Calculations on a Pb_Si center in 3C-carborundum (F-43m) (uncharged) with HSE06 (partly with r2SCAN force constants) + T-matrix and Boltzmann transport (remark: the same calculation in r2SCAN missed its lab check; from a small supercell, whose images affect the defect strongly) yield a threshold defect concentration (lowering the lattice thermal conductivity at 300 K by 10%) of 1.6e+18 cm⁻³ and a threshold defect concentration (lowering the lattice thermal conductivity at 300 K by 50%) of 3.7e+19 cm⁻³.